Calculated properties

| Crystal | Symmetry | System | Theory | Result |
|---|---|---|---|---|
| PdRhTi4 | P4/mmm, #123 | biaxially strained by -1% in the (001) plane | r2SCAN meta-GGA | density of states within about 0.2 eV of the Fermi energy 0.608 states/eV per atom; strain energy 1.762 meV per atom; mean biaxial stress (tension positive) -1.754 GPa |
| Al2PbMn | I4/mmm, #139 | lattice parameters set to MnGaAl2 values | GGA-PBEsol | density of states within about 0.2 eV of the Fermi energy 0.721 states/eV per atom; ⟨vF⟩ 3.057 10⁵ m/s; spin polarisation in the vicinity of the Fermi level -30.30 %; largest atomic spin magnetic moment 1.924 μ_B |
| Au3Mg2Sb | P-3m1, #164 | - | r2SCAN+SOC | density of states within about 0.2 eV of the Fermi energy 0.283 states/eV per atom |
| Bi2O2Te | I4/mmm | +1% uniaxial strain along [001] | TM | density of states within about 0.2 eV of the Fermi energy 0.045 states/eV per atom; strain energy 0.385 meV per atom; σ_uniaxial (tensile > 0) 0.800 GPa |